Calculated properties

Within r2SCAN meta-GGA, Rb2BaNb2O7 (Fmm2, No. 42) is found to have a D_calc of 5.39 g/cm3, an energy relative to competing phases of -32 meV/atom and a cohesive energy of the solid of 5.86 eV atom⁻¹.
Within r2SCAN meta-GGA, Zr5CuSn3 (P63/mcm) is found to have a D_calc of 7.65 g/cm3, an energy relative to competing phases of -16 meV/atom, a cohesive energy of the solid of 5.28 eV atom⁻¹ and an electronic density of states at the Fermi level N(E_F) of 0.75 per eV per atom.
Within r2SCAN meta-GGA, SrTeO4 (Pbcn) is found to have a D_calc of 5.02 g/cm3, an energy relative to competing phases of -112 meV/atom and a cohesive energy of the solid of 4.53 eV atom⁻¹.
Within r2SCAN meta-GGA, Sc2NS (R-3m) is found to have a D_calc of 3.94 g/cm3, an energy relative to competing phases of 44 meV/atom, a cohesive energy of the solid of 6.06 eV atom⁻¹ and an electronic density of states at the Fermi level N(E_F) of 0.36 per eV per atom.
zircon-type TaBO4 was studied in r2SCAN meta-GGA, where its D_calc equals 8.00 g/cm3, its energy relative to competing phases equals -68 meV/atom and its cohesive energy of the solid equals 7.18 eV atom⁻¹. In experiments on it, the density is 7.86 g/cm³ (behierite).
Within r2SCAN meta-GGA, YZr4N4 (C2/m, No. 12) is found to have a D_calc of 6.72 g/cm3, an energy relative to competing phases of 38 meV/atom, a cohesive energy of the solid of 6.84 eV atom⁻¹ and an electronic density of states at the Fermi level N(E_F) of 0.44 per eV per atom.
Y4As3 (R-3m) was studied in r2SCAN+D4, where its D_calc equals 5.17 g/cm3, its energy relative to competing phases equals 55 meV/atom and its electronic density of states at the Fermi level N(E_F) equals 0.39 per eV per atom.
Sb4Te2Se (R-3m, No. 166) was studied in r2SCAN+rVV10, where its D_calc equals 6.28 g/cm3, its energy relative to competing phases equals 4 meV/atom, its cohesive energy of the solid equals 2.83 eV atom⁻¹ and its electronic density of states at the Fermi level N(E_F) equals 0.04 per eV per atom.